Computed values

Ca2Cl3Br (P-6m2)
functional: DFT-PBEsol
remark: without LO-TO splitting
top zone-centre optical mode: 294 1/cm